DFT results

1. Mg2Si (Fm-3m): GGA-PBEsol longitudinal wave velocity of the polycrystalline aggregate 7.656 km/s, transverse wave speed cT in a polycrystalline solid 4.780 km/s, Debye temperature (elastic) 567.7 K [measured: Debye temperature = 450 K (300 K)]
2. Heusler TaRu2Al (Fm-3m), on the lattice of MoRu2Al: MACE-MPA-0 (machine-learned potential) longitudinal wave velocity of the polycrystalline aggregate 6.931 km/s, transverse wave speed cT in a polycrystalline solid 3.730 km/s, Debye temperature (elastic) 511.0 K
3. half-Heusler ScPtSb (F-43m): SevenNet-l3i5 (machine-learned potential) longitudinal wave velocity of the polycrystalline aggregate 3.986 km/s, transverse wave speed cT in a polycrystalline solid 1.968 km/s, Debye temperature (elastic) 235.6 K
4. cubic Cs2SeBrF6 (#225): PET-MAD-S 1.6 (machine-learned potential) longitudinal wave velocity of the polycrystalline aggregate 2.373 km/s, transverse wave speed cT in a polycrystalline solid 0.982 km/s, Debye temperature (elastic) 116.9 K
5. R8 Si (R-3): SCC-DFTB (tight binding) longitudinal wave velocity of the polycrystalline aggregate 8.437 km/s, transverse wave speed cT in a polycrystalline solid 4.913 km/s, Debye temperature (elastic) 617.3 K [measured: Si (Fd-3m): longitudinal speed of sound = 8.97 km/s, Debye temperature = 658 K (value at 0 K); Si (cubic, Fd-3m): transverse speed of sound = 5.3 km/s]
6. cubic PdFeMn6 (#200): PET-OMat-S (machine-learned potential) (remark: not the ground state) longitudinal wave velocity of the polycrystalline aggregate 5.031 km/s, transverse wave speed cT in a polycrystalline solid 2.660 km/s, Debye temperature (elastic) 390.8 K
7. rock-salt SnS (Fm-3m): GGA-PBEsol longitudinal wave velocity of the polycrystalline aggregate 4.565 km/s, transverse wave speed cT in a polycrystalline solid 2.585 km/s, Debye temperature (elastic) 296.1 K [measured: SnS (Pnma): longitudinal speed of sound = 3715 m/s (ultrasonic pulse echo), transverse speed of sound = 1701 m/s (ultrasonic pulse echo); SnS (orthorhombic, Pnma): Debye temperature = 270 K (80 K)]
8. cubic AuNi7 (#225): MACE-MPA-0 (machine-learned potential) longitudinal wave velocity of the polycrystalline aggregate 5.335 km/s, transverse wave speed cT in a polycrystalline solid 2.812 km/s, Debye temperature (elastic) 410.9 K